SevenNet-l3i5 (machine-learned potential) predicts that Ca2GeSe4 in Cmmm has a heat of formation of -1.16 eV/atom.
r2SCAN predicts that Pt5Au in #123 has a heat of formation of 0.02 eV/atom.
r2SCAN+D4 gives POBr3 in #31 (remark: doubtful: it includes the strain energy of another functional's geometry) a heat of formation of -1.00 eV/atom. Experimentally, POBr3 (Pnma) has a formation enthalpy of -0.9506 eV/atom (298.15 K).
BLYP gives FeCo4Ni3 in #25 (remark: doubtful: it includes the strain energy of another functional's geometry) a heat of formation of 0.05 eV/atom.